ZrTe2 (0001) deposited on RbAlF4 (001) by r2SCAN+rVV10 → shortest nearest-neighbour distance across the interface 3.75 Å, interfacial dipole 0.297 eV
DyNiSb (110) deposited on CuGaSe2 (110) by r2SCAN+rVV10 → work of separation per unit area 1.34 J m-2, shortest nearest-neighbour distance across the interface 2.27 Å, interfacial dipole -1.15 eV
IrF3 (01-12)/Si (110) heterojunction, lattice match 2 by r2SCAN+rVV10 with HSE06 band edges → barrier height for holes going from IrF3 to Si -0.0273 eV, barrier height for electrons going from Si to IrF3 2.09 eV
HfTe2 (0001) deposited on Hf3Al3C5 (0001), lattice match 2 by r2SCAN+rVV10 → work of separation per unit area 1.36 J m-2, shortest nearest-neighbour distance across the interface 2.76 Å, contact potential across the interface 1.47 eV
NiAl (111) deposited on K2PdCl4 (100) by r2SCAN+rVV10 (remark: this method failed a lab check: work of separation) → work of separation per unit area 0.732 J m-2
P6422 TaSi2(0001) on P21/c As2Se3(010) by r2SCAN+rVV10 (remark: this method failed a lab check: work of separation) → work of separation per unit area 1.48 J m-2
LaCd (100) deposited on NbAs2 (20-1), lattice match 2 by r2SCAN+rVV10 → work of separation per unit area 3.00 J m-2, shortest nearest-neighbour distance across the interface 2.80 Å, contact potential across the interface -2.10 eV
Pd (100)/TlInSe2 (100) interface by r2SCAN+rVV10 with HSE06 band edges (remark: this method failed a lab check: a barrier's change between two metals on one substrate) → n-SBH 0.0321 eV, p-SBH 0.916 eV